* LiTaIrGa (space group F-43m): DFT (r2SCAN) density 13.03 g/cm³, mean distance to the nearest neighbour 2.650 Å, lattice constant a 6.120 Å, mean distance from the Ga site to its 8 nearest neighbours 2.650 Å